- otherwise clean silicon (001)-(2×1) surface, reaction CH(CH3)2* → H* + C3H6(g) (β-hydride elimination; the group's β H atom goes to a surface Si atom that is two bonds from its site) at the two atoms of one dimer (Si-CH(CH3)2 and Si-H), surface cell area 2.36 nm²: transition-state theory on RPBE//r2SCAN+rVV10 (remark: not checked against measurements; a state with two lone dangling bonds may have a lower, spin-polarized form) log k (base 10, s⁻¹), 400 °C 1.1, log k (base 10, s⁻¹), 600 °C 3.9, log k (base 10, s⁻¹), 800 °C 5.7, log k (base 10, s⁻¹), 1000 °C 6.9
- clean Si(001)-2×1, reaction SbH3(g) → SbH2* + H* (dissociative adsorption) at the two atoms of one dimer (bare Ge and bare Ge), 2.36 nm² cell: transition-state theory on rev-vdW-DF2//r2SCAN+rVV10 (remark: r2SCAN+rVV10 missed its lab check on barriers; a barrierless path may exist) lg(k/s⁻¹), adsorbed state → TS, at 800 °C 9.6, lg(k/s⁻¹), adsorbed state → TS, at 1000 °C 10.1
- MgF2(110), ligand transfer F* + Si(CH3)4 → CH3* + SiF(CH3)3, which hands CH3 to a top Mg atom (originally bonded to 5 F), surface unit cell of 1.58 nm²: transition-state theory on HSE06-D3(BJ)//r2SCAN+rVV10 (remark: r2SCAN+rVV10 missed its lab check on barriers) log10 of the rate coefficient in s⁻¹ for crossing the activation barrier from the adsorbed state, 150 °C -17.2, log10 of the rate coefficient in s⁻¹ for crossing the activation barrier from the adsorbed state, 250 °C -11.4, log10 of the rate coefficient in s⁻¹ for crossing the activation barrier from the adsorbed state, 350 °C -7.4
- amorphous SiO2 with a surface OH concentration of 4.1 per nm², reaction O-H* + SiH3(NEt2) → O-SiH3* + HNEt2 (first ligand exchange), surface cell area 1.45 nm²: transition-state theory on HSE06-D3(BJ)//r2SCAN+rVV10 (remark: r2SCAN+rVV10 missed its lab check on barriers; one patch of a glass that a learned potential made; the products lie above the transition state) lg(k/s⁻¹), intermediate → TS, at 100 °C 7.9, lg(k/s⁻¹), intermediate → TS, at 200 °C 8.8, lg(k/s⁻¹), intermediate → TS, at 300 °C 9.4, lg(k/s⁻¹), intermediate → TS, at 400 °C 9.8
- bare (10-10) face of GaN with +3.0% strain parallel to the surface, reaction NH3(g) → NH2* + H* (dissociative adsorption; NH2 goes to the Ga atom and H to the N atom) at two bonded surface atoms (bare Ga and bare N), surface cell area 1.40 nm²: transition-state theory on r2SCAN+rVV10 (remark: this method missed its lab check on barriers) lg(k/s⁻¹), adsorbed state → TS, at 700 °C 9.8, lg(k/s⁻¹), adsorbed state → TS, at 900 °C 10.4, lg(k/s⁻¹), adsorbed state → TS, at 1100 °C 10.8
- beta-Si3N4 (0001) surface, 6.0 NH2/nm² + 6.0 NH/nm², reaction N-AlMe2* + NH3 → N-AlMe(NH2)* + CH4 (co-reactant's ligand exchange; following N-H* + AlMe3 → N-AlMe2* + CH4; the grafted Al is bonded to one N and two NH2 of the surface), surface cell area 1.50 nm²: transition-state theory on rev-vdW-DF2//r2SCAN+rVV10 (remark: r2SCAN+rVV10 missed its lab check on barriers) lg(k/s⁻¹), adsorbed state → TS, at 300 °C -1.5, lg(k/s⁻¹), adsorbed state → TS, at 400 °C 0.5
- Re(0001) with 1.0×10¹⁴ cm⁻² Cl adsorbed on the terrace, etch step *Re + *Cl → ReCl(g) (the Re is an adatom, and takes Cl from the terrace), surface unit cell of 1.05 nm²: transition-state theory on r2SCAN+rVV10 (remark: not checked against measurements; the products lie above the transition state) base-10 logarithm of the rate constant over the barrier, in s⁻¹, at 25 °C 2.3, base-10 logarithm of the rate constant over the barrier, in s⁻¹, at 250 °C 6.9, base-10 logarithm of the rate constant over the barrier, in s⁻¹, at 600 °C 9.4
- otherwise H-covered 4H-SiC(000-1) with bilayer steps, reaction BH3(g) → BH2* + H* (dissociative adsorption; BH2 goes to the C atom and H to the Si atom) at an atom of a step's edge and a top atom bonded to it (bare Si and bare C), 2.62 nm² cell: transition-state theory on RPBE//r2SCAN+rVV10 (remark: r2SCAN+rVV10 missed its lab check on barriers) lg(k/s⁻¹), adsorbed state → TS, at 1100 °C 12.3, lg(k/s⁻¹), adsorbed state → TS, at 1350 °C 12.3, lg(k/s⁻¹), adsorbed state → TS, at 1600 °C 12.3
- Ir(111) with 1.0×10¹⁴ cm⁻² Br adsorbed on the terrace, etch step *Ir + *Br → IrBr(g) (the Ir is an adatom, and takes Br from the terrace), surface unit cell of 1.02 nm²: transition-state theory on RPBE//r2SCAN+rVV10 (remark: not checked against measurements; its electronic state is in doubt; the products lie above the transition state) base-10 logarithm of the rate constant over the barrier, in s⁻¹, at 25 °C 11.6, base-10 logarithm of the rate constant over the barrier, in s⁻¹, at 250 °C 12.0, base-10 logarithm of the rate constant over the barrier, in s⁻¹, at 600 °C 12.3
- amorphous InGaZnO4 with 6.9 OH per nm², reaction O-H* + O-Zr(C5H5)(NMe2)2* → (O)2Zr(C5H5)(NMe2)* + HNMe2 (later ligand exchange; following O-H* + ZrCp(NMe2)3 → O-Zr(C5H5)(NMe2)2* + HNMe2; the grafted Zr is bonded to two O of the surface), 1.16 nm² cell: transition-state theory on r2SCAN+rVV10 (remark: this method missed its lab check on barriers; a higher saddle may lie on the way; may be largely strain; one patch of a glass that a learned potential made; the products lie above the transition state) log k (base 10, s⁻¹), 100 °C 3.8, log k (base 10, s⁻¹), 200 °C 5.7, log k (base 10, s⁻¹), 300 °C 6.9, log k (base 10, s⁻¹), 400 °C 7.7
- AlN(10-10) surface with every top-layer Al capped by one NH2 and every top-layer N capped by one H, reaction N-H* + SiH3(NiPr2) → N-SiH3* + HNiPr2 (first ligand exchange), surface cell area 0.93 nm²: transition-state theory on HSE06-D3(BJ)//r2SCAN+rVV10 (remark: r2SCAN+rVV10 missed its lab check on barriers; a higher saddle may lie on the way) lg(k/s⁻¹), adsorbed state → TS, at 100 °C 2.2, lg(k/s⁻¹), adsorbed state → TS, at 200 °C 4.1, lg(k/s⁻¹), adsorbed state → TS, at 300 °C 5.3, lg(k/s⁻¹), adsorbed state → TS, at 400 °C 6.1
- fluorinated β-Ga2O3 (010) surface with an F coverage of 11.6 nm⁻², ligand transfer F* + SnCl4 → Cl* + SnFCl3, which hands Cl to a top Ga atom (originally bonded to 3 F and 2 O), surface unit cell of 1.37 nm²: transition-state theory on ωB97M-V//r2SCAN+rVV10 (remark: r2SCAN+rVV10 missed its lab check on barriers; a higher saddle may lie on the way; a lower path may exist; the barrier may be largely the molecule's release from another site; the products lie above the transition state; the surface is metastable, as it has a lower form) log10 of the rate coefficient in s⁻¹ for crossing the activation barrier from the adsorbed state, 150 °C 5.5, log10 of the rate coefficient in s⁻¹ for crossing the activation barrier from the adsorbed state, 250 °C 6.9, log10 of the rate coefficient in s⁻¹ for crossing the activation barrier from the adsorbed state, 350 °C 7.8
- otherwise clean GaN(10-10), with one Al atom in the nearest like top site that isn't bonded to the site, reaction CH3* + H* → CH4(g) (recombinative desorption) at two bonded surface atoms (Ga-CH3 and N-H), surface cell area 1.32 nm²: transition-state theory on HSE06-D3(BJ)//r2SCAN+rVV10 (remark: r2SCAN+rVV10 missed its lab check on barriers) log k (base 10, s⁻¹), 700 °C 1.1, log k (base 10, s⁻¹), 900 °C 3.2, log k (base 10, s⁻¹), 1100 °C 4.7
- hydroxylated α-Al2O3(0001), with 15.3 bridging OH per nm², reaction O-H* + Hf(MeCp)2Me(OMe) → O-Hf(MeCp)2(OMe)* + CH4 (first ligand exchange), 1.37 nm² cell: transition-state theory on HSE06-D3(BJ)//r2SCAN+rVV10 (remark: r2SCAN+rVV10 missed its lab check on barriers) lg(k/s⁻¹), adsorbed state → TS, at 100 °C -10.6, lg(k/s⁻¹), adsorbed state → TS, at 200 °C -5.6, lg(k/s⁻¹), adsorbed state → TS, at 300 °C -2.4, lg(k/s⁻¹), adsorbed state → TS, at 400 °C -0.1
- clean silicon (001) 2×1 surface under an equibiaxial in-plane strain of −3.0%, reaction As (adatom) + Si (top layer) → As (top layer) + Si (adatom) (an adatom's exchange into the top layer), surface cell area 2.22 nm²: transition-state theory on RPBE//r2SCAN+rVV10 (remark: not checked against measurements; a bare dimer is flat rather than buckled in some state) log k (base 10, s⁻¹), 400 °C 5.6, log k (base 10, s⁻¹), 600 °C 7.2, log k (base 10, s⁻¹), 800 °C 8.3, log k (base 10, s⁻¹), 1000 °C 9.0
- amorphous HfO2 at zero adsorbate coverage, ligand transfer O* + NbF5 → O-NbF4* + F*, which hands F to a top Hf atom (originally bonded to 5 O), surface unit cell of 1.19 nm²: transition-state theory on r2SCAN+rVV10 (remark: not checked against measurements; a higher saddle may lie on the way; a ligand has nearly transferred in the adsorbed state; one patch of a glass that a learned potential made) log10 of the rate coefficient in s⁻¹ for crossing the activation barrier from the adsorbed state, 150 °C 9.8, log10 of the rate coefficient in s⁻¹ for crossing the activation barrier from the adsorbed state, 250 °C 10.3, log10 of the rate coefficient in s⁻¹ for crossing the activation barrier from the adsorbed state, 350 °C 10.7
- otherwise uncovered (110) surface of In0.5Ga0.5P, reaction CH3* + H* → CH4(g) (recombinative desorption) at two bonded surface atoms (Ga-CH3 and P-H), surface cell area 1.36 nm²: transition-state theory on r2SCAN+rVV10 (remark: this method missed its lab check on barriers; a higher saddle may lie on the way; one random arrangement of the alloy) log k (base 10, s⁻¹), 400 °C 0.5, log k (base 10, s⁻¹), 550 °C 2.8, log k (base 10, s⁻¹), 700 °C 4.4
- Cu(100) with 1.0 I per nm² on its terrace, etch step *CuI + *I → CuI2(g) (the Cu is an adatom, and takes I from the terrace), 1.01 nm² cell: transition-state theory on rev-vdW-DF2//r2SCAN+rVV10 (remark: not checked against measurements; a higher saddle may lie on the way; the products lie above the transition state) base-10 logarithm of the rate constant over the barrier, in s⁻¹, at 25 °C 9.7, base-10 logarithm of the rate constant over the barrier, in s⁻¹, at 250 °C 10.7, base-10 logarithm of the rate constant over the barrier, in s⁻¹, at 600 °C 11.3